r2SCAN+U gives strontium silver iron oxide (Sr3AgFe2O8) [Pmm2, #25] a (ρλ)_max (worst transport axis) of 101 ×10⁻¹⁶ Ω m².

r2SCAN predicts that intermetallic Y2TiIr3 [P63/mmc, #194] has a (ρλ)_max (worst transport axis) of 42.1 ×10⁻¹⁶ Ω m².

r2SCAN gives intermetallic Ca3Mg2Ni13 [R-3m, #166] a (ρλ)_max (worst transport axis) of 18.9 ×10⁻¹⁶ Ω m² and a spin polarisation of the current of 17 %.

r2SCAN gives Y3Cu2Ga3 [Cmcm] a (ρλ)_max (worst transport axis) of 35.6 ×10⁻¹⁶ Ω m².